{"compound": "Nb₃Si", "space_group": "I4̄", "method": "DFT (r2SCAN)", "spectral bandwidth of optical hyperbolicity [eV]": 0.00, "chroma in the L*a*b* color space": 2, "L*": 80, "colour coordinate a*": 1, "CIE b*": 2, "minimum plasma frequency over polarization directions [eV]": 1.48}
{"compound": "Ca₂TiSnSi₂O₁₀", "space_group": "P1̄", "system": "temperature: 300, mass of: Sn, mass: 47.9", "method": "Boltzmann equation in r2SCAN, with Sn's mass set to 47.9", "relative coherence contribution to the lattice thermal conductivity at room temperature (BTE, r2SCAN, one element's mass changed) [%]": 22.00, "four-phonon contribution to the total scattering rate of heat-carrying phonons at room temperature with one element's mass modified (BTE, r2SCAN) [%]": 15.0, "mean free path Λ_50 at which the normalized cumulative κ_lat reaches 0.5 (r²SCAN BTE, one element's mass modified, T = 300 K) [nm]": 3.9, "κ_L along a at room temperature (BTE, r2SCAN, one element's mass modified) [W m-1 K-1]": 3.37, "b-axis lattice thermal conductivity at room temperature (BTE, r2SCAN) with the atomic mass of one element changed [W m-1 K-1]": 3.62, "phonon thermal conductivity in the c direction at room temperature from the BTE with r2SCAN force constants and one element assigned a different mass [W m-1 K-1]": 2.52}
{"compound": "CaY2O2", "space_group": "I4/mmm", "method": "DFT-PBEsol", "net spin moment [μB/atom]": 0.00}
{"compound": "ScInSe₃", "space_group": "Cmc2₁", "method": "r2SCAN+rVV10", "formation energy from the elements [eV/atom]": -1.26}
{"compound": "Li₅ReO₅ (110) surface", "space_group": "C2/m", "method": "DFT (r2SCAN)", "E_surf [J m-2]": 0.91}
{"compound": "La₃GaTe₂", "space_group": "Fddd", "method": "hybrid DFT (HSE06)", "cell volume per atom [Å^3/atom]": 33.3}
{"compound": "CaIn2N2", "space_group": "R-3m", "method": "perturbation theory (r2SCAN)", "AMSET input high-frequency relative permittivity": 8.3}
{"compound": "CuIn₄AlSe₈", "space_group": "P4̄2m", "method": "r2SCAN+rVV10", "cell volume per atom [Å^3/atom]": 26.8}